bixbyite In2O3 (Ia-3, no. 206), complex formed by substitutional hafnium on the indium site and substitutional magnesium on the indium site, charge +1, spin 1/2, on the In site with 6 O at a mean 2.18 Å and the In site with 6 O at a mean 2.19 Å, about C1 symmetry, nucleus: In with 6 O at 2.13 to 2.19 Å, 2.19 Å from the atom with the most spin / PBEsol on HSE06 geometries / e²Qq/h of ¹¹⁵In -83.8 MHz / net spin within the atom's Voronoi cell -0.006 electrons